With r2SCAN, we obtain for tetragonal Ga5PdCe (No. 123) a states at the Fermi level of 0.52 per eV per atom.
With r2SCAN+U+rVV10, we obtain for RbAgMnCl4 (P21/m) a field gradient Vzz (Mn) of 2.86 ×10²¹ V/m², a field gradient's asymmetry (Mn) of 0.91, a quadrupole coupling size (Mn) of 22.8 MHz and a highest NQR line (Mn) of 6.13 MHz.
With r2SCAN, we obtain for tetragonal Pu2N2Te (No. 139) an energy of formation of -1.55 eV per atom.
With r2SCAN, we obtain for orthorhombic ZnIrHf (No. 63) a quadrupole coupling size (Zn) of 30.6 MHz and a highest NQR line (Zn) of 9.05 MHz.
Calculations on monoclinic PaTlRb2Te4 (No. 10) with r2SCAN+rVV10 yield a field gradient Vzz (Tl) of -2.60 ×10²¹ V/m² and a field gradient's asymmetry (Tl) of 0.82.
Calculations on monoclinic Au2PdRhBa8 (No. 10) with r2SCAN yield a field gradient Vzz (Rh) of -2.31 ×10²¹ V/m², a field gradient's asymmetry (Rh) of 0.02, a field gradient Vzz (Pd) of -3.81 ×10²¹ V/m², a field gradient's asymmetry (Pd) of 0.31, a quadrupole coupling size (Pd) of 60.8 MHz and a highest NQR line (Pd) of 17.9 MHz.
With r2SCAN, we obtain for tetragonal AuPt2W (No. 123) a wavelength (dip in reflectance) of 520 nm and a reflectance (dip in reflectance) of 56 %.
With r2SCAN shifted to the HSE06 gap + SOC, we obtain for monoclinic BiPd2Sc2Sb (No. 6) a refractive index at long wavelengths of 4.25, an electronic permittivity of 18.1, a refractive index at 589 nm of 4.43, a birefringence at long wavelengths of 0.007, a birefringence at 589 nm of 0.062 and an onset of direct absorption at 1 per μm of 0.95 eV.
With r2SCAN, we obtain for tetragonal PtK3H5 (No. 127) an elastic constant (C11) of 30.6 GPa, an elastic constant (C12) of 11.7 GPa, an elastic constant (C13) of 13.2 GPa, an elastic constant (C33) of 42.6 GPa, an elastic constant (C44) of 8.8 GPa and an elastic constant (C66) of 15.3 GPa.
Calculations on Co2Ni2Pt3 (C2/m) with r2SCAN yield an energy of formation of -0.04 eV per atom.
Calculations on Y7Au2Se2 (Imm2) with r2SCAN yield a bulk modulus of 67 GPa.
Calculations on SrCo3Si2 (P6/mmm) with r2SCAN yield a mean Bader basin volume (Sr) of 16.2 Å³, a mean Bader basin volume (Co) of 14.3 Å³ and a mean Bader basin volume (Si) of 13.2 Å³.
With r2SCAN, we obtain for HfB2O5 (P21/c) a bulk over shear modulus of 1.63, a longitudinal sound speed of 7.98 km/s, a transverse sound speed of 4.64 km/s, a mean sound speed of 5.15 km/s, a Debye temperature of 751 K and a minimum lattice thermal conductivity of 2.3 W/(m K).
Calculations on orthorhombic FeLa2Ge4 (No. 38) with r2SCAN yield a bulk modulus of 75 GPa.
Calculations on Sr3ScP3 (P21/c) with r2SCAN+rVV10 yield a mean electron mass of 1.90 electron masses.
Calculations on cubic TlFr2SbI6 (No. 225) with r2SCAN + SOC yield a valence spin splitting of 0.00 meV, a valence spin splitting coefficient α of 0.00 eV Å, a conduction split off energy of 0.80 eV, a conduction spin splitting of 0.00 meV and a conduction spin splitting coefficient α of 0.00 eV Å.
With HSE06, we obtain for SrZrF6 (Fm-3m) a theoretical band gap of 9.34 eV.
Calculations on CaIrP (I41md) with r2SCAN yield a mean Bader charge (Ca) of 1.43 e, a mean Bader charge (Ir) of -0.93 e and a mean Bader charge (P) of -0.50 e.
Calculations on monoclinic C10H8Cl2N2OPb (No. 5) with HSE06 yield a theoretical band gap of 3.06 eV.
Calculations on orthorhombic Pt2CaGe (No. 63) with r2SCAN yield a unscreened plasma energy of free electrons of 4.55 eV, a least unscreened plasma energy over polarisations of 2.71 eV, a lowest plasmon of 13.40 eV, a plasmonic quality −ε1/ε2 at 633 nm of 0.15, a sunlight absorbed by an opaque piece of 43 % and a daylight through a 10 nm film of 27 %.
Calculations on monoclinic Co2Zr3Sc2 (No. 12) with r2SCAN yield a net moment of 0.00 μB per atom.
With r2SCAN, we obtain for trigonal Al2Au2MgSr (No. 164) a resistivity times mean free path along worst axis of 89.2 ×10⁻¹⁶ Ω m².
Calculations on cubic Co6Y12Sb (No. 204) with r2SCAN yield a volume of 24.2 Å³ per atom.
With r2SCAN+U, we obtain for Cs3La3PuO8 (R-3m) a field gradient Vzz (Cs) of -18.6 ×10²¹ V/m², a field gradient's asymmetry (Cs) of 0.17, a quadrupole coupling size (Cs) of 1.54 MHz, a highest NQR line (Cs) of 0.329 MHz, a field gradient Vzz (La) of 24.8 ×10²¹ V/m² and a field gradient's asymmetry (La) of 0.19.